TaI2Cl2 (Immm), Se on Cl's site, in equilibrium with the phases into which the crystal would decompose
functional: r2SCAN+rVV10 with HSE06 band edges
ΔHf (EF = E_VBM + Eg/2): 1.46 eV